ZnPtY2 (space group P4/mmm)
functional: LDA
remark: doubtful: it includes the strain energy of another functional's geometry
formation energy: -0.76 eV/atom